{"compound": "hexagonal PtCu6Al", "space_group": "No. 187", "method": "PET-OMat-S (machine-learned potential)", "remark": "without LO-TO splitting", "maximum zone-center phonon frequency (no LO-TO splitting) [cm-1]": 257}
{"compound": "monoclinic Ga4NP2As", "space_group": "No. 6", "method": "GAM", "formation energy per atom [eV atom⁻¹]": -0.17}